Calculated properties

Within DFT (r2SCAN), VFeNi<sub>2</sub> in P4/mmm ((001) biaxial strain, ε<sub>∥</sub> = +1%, ε<sub>⊥</sub> = 0) (remark: doubtful) is found to have a density of states within about 0.2 eV of the Fermi level of 0.658 states/eV per atom, a mean Fermi velocity of 2.041 10⁵ m/s, a spin polarisation near the Fermi level of -89.95 % and a largest spin moment on one atom of 2.742 μB. Yb2PdAuSb2 in P-4m2 was studied in DFT (LDA) (remark: doubtful: the average over energy may be far from the value at the Fermi level itself, and can even change the other way), where its density of states within about 0.2 eV of the Fermi level equals 6.284 states/eV per atom. caesium in Im-3m was studied in DFT (r2SCAN), where its density of states within about 0.2 eV of the Fermi level equals 1.181 states/eV per atom, its mean Fermi velocity equals 6.152 10⁵ m/s, its shear modulus (Hill average) equals 0.65 GPa, its Young's modulus (Hill average) equals 1.76 GPa, its elastic constant C11 equals 2.17 GPa and its elastic constant C12 equals 1.67 GPa. As measured, it has a shear modulus of 0.65 GPa (bcc), a Young's modulus of 1.7 GPa (bcc, 298 K), a C11 of 2.47 GPa (bcc, single crystal, 78 K) and a C12 of 2.16 GPa (bcc, C' extrapolated to 4.2 K from 63-78 K data). Within rev-vdW-DF2, TaPtSe<sub>4</sub> in P2/m (at 2 GPa) is found to have a density of states within about 0.2 eV of the Fermi level of 0.563 states/eV per atom. Within HSE06+D3(BJ), HfSbTe<sub>4</sub> in C2/m is found to have a density of states within about 0.2 eV of the Fermi level of 0.322 states/eV per atom. Within DFT (LDA), Au<sub>2</sub>CuZn in P4/mmm is found to have a density of states within about 0.2 eV of the Fermi level of 0.276 states/eV per atom. Within rVV10, ScPtCuSn in F-43m is found to have a density of states within about 0.2 eV of the Fermi level of 0.373 states/eV per atom and a mean Fermi velocity of 5.228 10⁵ m/s. V<sub>2</sub>TiS<sub>4</sub>Se<sub>2</sub> in P3m1 (at the lattice parameters of V<sub>2</sub>CrS<sub>4</sub>Se<sub>2</sub>) was studied in r2SCAN+rVV10, where its density of states within about 0.2 eV of the Fermi level equals 0.212 states/eV per atom, its spin polarisation near the Fermi level equals -39.80 % and its largest spin moment on one atom equals 1.045 μB. Within DFT-PBEsol, Au<sub>5</sub>Zn<sub>4</sub>Ge in P4/mmm is found to have a density of states within about 0.2 eV of the Fermi level of 0.224 states/eV per atom. NiAg<sub>4</sub>Al<sub>5</sub> in P3m1 (-1% (0001) biaxial strain) was studied in DFT (r2SCAN), where its density of states within about 0.2 eV of the Fermi level equals 0.349 states/eV per atom, its energy relative to the unstrained cell equals 1.958 meV/atom and its mean in-plane stress, positive in tension equals -1.877 GPa. Within optPBE-vdW, BaSn in P63/mmc (on the lattice of BaBi) (remark: doubtful) is found to have a density of states within about 0.2 eV of the Fermi level of 1.765 states/eV per atom. Within vdW-DF3-opt1, Rh<sub>2</sub>NiCuAl<sub>4</sub> in Amm2 is found to have a density of states within about 0.2 eV of the Fermi level of 0.383 states/eV per atom.